Computed values

naldrettite (Pd2Sb), r2SCAN structure, axes a < c < b by r2SCAN with spin–orbit coupling → G/A (ballistic) across (001) 0.248 ×10¹⁵ S/m², G/A (ballistic) across (100) 0.280 ×10¹⁵ S/m², G/A (ballistic) across (010) 0.254 ×10¹⁵ S/m², G/A (ballistic) across (110) 0.280 ×10¹⁵ S/m², G/A (ballistic) across (101) 0.274 ×10¹⁵ S/m², G/A (ballistic) across (011) 0.253 ×10¹⁵ S/m²
Nb5Ga3 (I4/mcm), r2SCAN structure by LAK → G/A (ballistic) across (001) 0.437 ×10¹⁵ S/m², G/A (ballistic) across (100) 0.252 ×10¹⁵ S/m², G/A (ballistic) across (110) 0.254 ×10¹⁵ S/m², G/A (ballistic) across (101) 0.423 ×10¹⁵ S/m², G/A (ballistic) across (111) 0.408 ×10¹⁵ S/m²
Pt5HgP (P4/mmm), r2SCAN structure by r2SCAN with spin–orbit coupling → G/A (ballistic) across (001) 0.375 ×10¹⁵ S/m², G/A (ballistic) across (100) 0.445 ×10¹⁵ S/m², G/A (ballistic) across (110) 0.443 ×10¹⁵ S/m², G/A (ballistic) across (101) 0.441 ×10¹⁵ S/m², G/A (ballistic) across (111) 0.446 ×10¹⁵ S/m²
Mg2Au (Pnma), r2SCAN structure, axes b < a < c by LAK → G/A (ballistic) across (001) 0.710 ×10¹⁵ S/m², G/A (ballistic) across (100) 0.651 ×10¹⁵ S/m², G/A (ballistic) across (010) 0.693 ×10¹⁵ S/m², G/A (ballistic) across (110) 0.711 ×10¹⁵ S/m², G/A (ballistic) across (101) 0.649 ×10¹⁵ S/m², G/A (ballistic) across (011) 0.716 ×10¹⁵ S/m²
L12 Ir3Ta (Pm-3m) by LAK (remark: not checked against measurements) → G/A (ballistic) across (001) 0.529 ×10¹⁵ S/m², G/A (ballistic) across (110) 0.502 ×10¹⁵ S/m², G/A (ballistic) across (111) 0.512 ×10¹⁵ S/m², ⟨G/A⟩ in the ballistic limit, averaged over all plane normals 0.514 ×10¹⁵ S/m²
Heusler LiAg2In (Fm-3m) by r2SCAN meta-GGA (remark: not checked against measurements) → G/A (ballistic) across (001) 0.800 ×10¹⁵ S/m², G/A (ballistic) across (110) 0.771 ×10¹⁵ S/m², G/A (ballistic) across (111) 0.796 ×10¹⁵ S/m², ⟨G/A⟩ in the ballistic limit, averaged over all plane normals 0.787 ×10¹⁵ S/m²
Ni2Zr (Fd-3m), r2SCAN structure by LAK (remark: the lattice has imaginary phonons at 295 K in one or more functionals) → G/A (ballistic) across (001) 0.581 ×10¹⁵ S/m², G/A (ballistic) across (110) 0.618 ×10¹⁵ S/m², G/A (ballistic) across (111) 0.632 ×10¹⁵ S/m²
Ca2Ag7 (Cmcm), r2SCAN structure, axes b < a < c by HSE06 hybrid DFT → G/A (ballistic) across (111) 0.450 ×10¹⁵ S/m²
Ni3MgB2 (P6422), r2SCAN structure by r2SCAN meta-GGA → G/A (ballistic) across (0001) 0.225 ×10¹⁵ S/m², G/A (ballistic) across (10-10) 0.143 ×10¹⁵ S/m², G/A (ballistic) across (11-20) 0.145 ×10¹⁵ S/m², G/A (ballistic) across (10-11) 0.171 ×10¹⁵ S/m²
Pd2B (Pnnm) by r2SCAN meta-GGA (remark: not checked against measurements) → G/A (ballistic) across (001) 0.431 ×10¹⁵ S/m², G/A (ballistic) across (100) 0.589 ×10¹⁵ S/m², G/A (ballistic) across (010) 0.860 ×10¹⁵ S/m², G/A (ballistic) across (110) 0.698 ×10¹⁵ S/m², G/A (ballistic) across (101) 0.519 ×10¹⁵ S/m², G/A (ballistic) across (011) 0.547 ×10¹⁵ S/m²
D022 HfAl3 (I4/mmm), r2SCAN structure by r2SCAN with spin–orbit coupling → G/A (ballistic) across (001) 0.468 ×10¹⁵ S/m², G/A (ballistic) across (100) 0.514 ×10¹⁵ S/m², G/A (ballistic) across (110) 0.460 ×10¹⁵ S/m², G/A (ballistic) across (101) 0.508 ×10¹⁵ S/m², G/A (ballistic) across (111) 0.467 ×10¹⁵ S/m²
Ag4SrSb2 (R-3m), r2SCAN structure by HSE06 hybrid DFT → G/A (ballistic) across (0001) 0.0818 ×10¹⁵ S/m², G/A (ballistic) across (10-10) 0.101 ×10¹⁵ S/m², G/A (ballistic) across (11-20) 0.101 ×10¹⁵ S/m², G/A (ballistic) across (10-11) 0.102 ×10¹⁵ S/m²
ε-SnCu3 (Pmmn), with the a axis shorter than b by GGA-PBEsol (remark: not checked against measurements) → G/A (ballistic) across (111) 0.787 ×10¹⁵ S/m², ⟨G/A⟩ in the ballistic limit, averaged over all plane normals 0.781 ×10¹⁵ S/m²
Al2Ca3Ge2 (Immm), r2SCAN structure, axes a < b < c by GGA-PBEsol → G/A (ballistic) across (001) 0.0662 ×10¹⁵ S/m², G/A (ballistic) across (100) 0.265 ×10¹⁵ S/m², G/A (ballistic) across (010) 0.214 ×10¹⁵ S/m², G/A (ballistic) across (110) 0.257 ×10¹⁵ S/m², G/A (ballistic) across (101) 0.259 ×10¹⁵ S/m², G/A (ballistic) across (011) 0.211 ×10¹⁵ S/m²
LaIrSi-type PtBaAs, r2SCAN structure by HSE06 hybrid DFT (remark: without dispersion, so weakly bound layers or chains may lie too far apart) → G/A (ballistic) across (001) 0.0945 ×10¹⁵ S/m², G/A (ballistic) across (110) 0.0953 ×10¹⁵ S/m², G/A (ballistic) across (111) 0.0962 ×10¹⁵ S/m²
Pd2Ca2Ge (Fdd2), r2SCAN structure, axes c < a < b by r2SCAN meta-GGA → G/A (ballistic) across (111) 0.105 ×10¹⁵ S/m²
ZnYGe (P63/mmc), r2SCAN structure by r2SCAN with spin–orbit coupling → G/A (ballistic) across (0001) 0.131 ×10¹⁵ S/m², G/A (ballistic) across (10-10) 0.205 ×10¹⁵ S/m², G/A (ballistic) across (11-20) 0.203 ×10¹⁵ S/m², G/A (ballistic) across (10-11) 0.204 ×10¹⁵ S/m²
rock-salt ScAs (Fm-3m), r2SCAN structure by GGA-PBEsol → G/A (ballistic) across (001) 0.182 ×10¹⁵ S/m², G/A (ballistic) across (110) 0.187 ×10¹⁵ S/m², G/A (ballistic) across (111) 0.191 ×10¹⁵ S/m²
Li2AuBi (F-43m), r2SCAN structure by r2SCAN with spin–orbit coupling (remark: the lattice has imaginary phonons at 295 K in one or more functionals) → G/A (ballistic) across (001) 0.109 ×10¹⁵ S/m², G/A (ballistic) across (110) 0.110 ×10¹⁵ S/m², G/A (ballistic) across (111) 0.113 ×10¹⁵ S/m²
Lu2Au (Pnma), r2SCAN structure, axes b < a < c by r2SCAN meta-GGA → G/A (ballistic) across (001) 0.205 ×10¹⁵ S/m², G/A (ballistic) across (100) 0.179 ×10¹⁵ S/m², G/A (ballistic) across (010) 0.262 ×10¹⁵ S/m², G/A (ballistic) across (110) 0.247 ×10¹⁵ S/m², G/A (ballistic) across (101) 0.195 ×10¹⁵ S/m², G/A (ballistic) across (011) 0.255 ×10¹⁵ S/m²
CdPd2Ca2 (Immm), r2SCAN structure, axes a < b < c by HSE06 hybrid DFT → G/A (ballistic) across (001) 0.422 ×10¹⁵ S/m², G/A (ballistic) across (100) 0.621 ×10¹⁵ S/m², G/A (ballistic) across (010) 0.498 ×10¹⁵ S/m², G/A (ballistic) across (110) 0.589 ×10¹⁵ S/m², G/A (ballistic) across (101) 0.619 ×10¹⁵ S/m², G/A (ballistic) across (011) 0.488 ×10¹⁵ S/m²
In5Y3 (Cmcm), r2SCAN structure, axes b < a < c by LAK → G/A (ballistic) across (111) 0.313 ×10¹⁵ S/m²
Ni2ScSi2 (I4/mmm) by TASK (remark: not checked against measurements) → G/A (ballistic) across (001) 0.981 ×10¹⁵ S/m², G/A (ballistic) across (100) 0.725 ×10¹⁵ S/m², G/A (ballistic) across (110) 0.683 ×10¹⁵ S/m², G/A (ballistic) across (101) 0.772 ×10¹⁵ S/m², G/A (ballistic) across (111) 0.711 ×10¹⁵ S/m², ⟨G/A⟩ in the ballistic limit, averaged over all plane normals 0.818 ×10¹⁵ S/m²
La2Ni3 (Cmce), r2SCAN structure, axes a < c < b by r2SCAN with spin–orbit coupling → G/A (ballistic) across (001) 0.452 ×10¹⁵ S/m², G/A (ballistic) across (100) 0.460 ×10¹⁵ S/m², G/A (ballistic) across (010) 0.427 ×10¹⁵ S/m², G/A (ballistic) across (110) 0.464 ×10¹⁵ S/m², G/A (ballistic) across (101) 0.456 ×10¹⁵ S/m², G/A (ballistic) across (011) 0.442 ×10¹⁵ S/m²
NiTaB (Cmcm), r2SCAN structure, axes c < a < b by GGA-PBEsol → G/A (ballistic) across (111) 0.541 ×10¹⁵ S/m²
MoTaN (P4/nmm), r2SCAN structure by HSE06 hybrid DFT (remark: the lattice has imaginary phonons at 295 K in one or more functionals) → G/A (ballistic) across (001) 0.194 ×10¹⁵ S/m², G/A (ballistic) across (100) 0.723 ×10¹⁵ S/m², G/A (ballistic) across (110) 0.632 ×10¹⁵ S/m², G/A (ballistic) across (101) 0.674 ×10¹⁵ S/m², G/A (ballistic) across (111) 0.614 ×10¹⁵ S/m²
cubic Laves phase Rh2Y, r2SCAN structure by GGA-PBEsol → G/A (ballistic) across (001) 0.456 ×10¹⁵ S/m², G/A (ballistic) across (110) 0.449 ×10¹⁵ S/m², G/A (ballistic) across (111) 0.439 ×10¹⁵ S/m²
AlRhLi2 (F-43m) by RPBE (remark: not checked against measurements) → G/A (ballistic) across (001) 0.779 ×10¹⁵ S/m², G/A (ballistic) across (110) 0.734 ×10¹⁵ S/m², G/A (ballistic) across (111) 0.741 ×10¹⁵ S/m², ⟨G/A⟩ in the ballistic limit, averaged over all plane normals 0.754 ×10¹⁵ S/m²
Sn2Rh (I4/mcm), r2SCAN structure by r2SCAN meta-GGA → G/A (ballistic) across (001) 0.433 ×10¹⁵ S/m², G/A (ballistic) across (100) 0.546 ×10¹⁵ S/m², G/A (ballistic) across (110) 0.516 ×10¹⁵ S/m², G/A (ballistic) across (101) 0.478 ×10¹⁵ S/m², G/A (ballistic) across (111) 0.487 ×10¹⁵ S/m²
La2B3Cl (P-6m2), r2SCAN structure by HSE06 hybrid DFT → G/A (ballistic) across (0001) 0.185 ×10¹⁵ S/m², G/A (ballistic) across (10-10) 0.136 ×10¹⁵ S/m², G/A (ballistic) across (11-20) 0.136 ×10¹⁵ S/m², G/A (ballistic) across (10-11) 0.167 ×10¹⁵ S/m²
GaPdY (Pnma), r2SCAN structure, axes b < a < c by LAK → G/A (ballistic) across (001) 0.339 ×10¹⁵ S/m², G/A (ballistic) across (100) 0.498 ×10¹⁵ S/m², G/A (ballistic) across (010) 0.506 ×10¹⁵ S/m², G/A (ballistic) across (110) 0.523 ×10¹⁵ S/m², G/A (ballistic) across (101) 0.453 ×10¹⁵ S/m², G/A (ballistic) across (011) 0.472 ×10¹⁵ S/m²
Ni2BaP2 (I4/mmm), r2SCAN structure by GGA-PBEsol → G/A (ballistic) across (001) 0.412 ×10¹⁵ S/m², G/A (ballistic) across (100) 0.838 ×10¹⁵ S/m², G/A (ballistic) across (110) 0.838 ×10¹⁵ S/m², G/A (ballistic) across (101) 0.820 ×10¹⁵ S/m², G/A (ballistic) across (111) 0.828 ×10¹⁵ S/m²